Computed values

According to HSE06 on r2SCAN+rVV10 geometries, AbA/BcB/AbA/CaC/AbA-stacked 5-layer MoSe2 (stacking sequence read from the bottom up, capital letters denote anions) (remark: not checked against measurements) has a conduction band minimum at 0.56 of the way along Γ–K relative to the top vacuum level of -3.915 eV, a proportion of the conduction-band-edge state localised in layer 1 from the bottom of 5 %, a proportion of the conduction-band-edge state localised in layer 2 from the bottom of 14 %, a proportion of the conduction-band-edge state localised in layer 3 from the bottom of 31 %, a proportion of the conduction-band-edge state localised in layer 4 from the bottom of 38 % and a proportion of the conduction-band-edge state localised in layer 5 from the bottom of 13 %.